Computed values

r²SCAN+rVV10 gives a surface O atom (bonded to 2 Ta, and to Ta of the adsorbate; 1.8 Å below the adsorbate-free surface's top heavy atom) beside the adsorbed product of the step O-H* + Ta(NMe2)5 → O-Ta(NMe2)4* + HNMe2 on amorphous Ta₂O₅ surface at a coverage of 4.7 OH per nm² (coverage 0.79 per nm²) (remark: one small patch, and a learned potential made the glass; the surface is metastable, as it has a lower form; the product may have lower forms) a d_min(O–Ta) of 2.02 Å, a d_max(O–Ta) of 2.15 Å and a surface–adsorbate O–Ta bond length of 2.06 Å.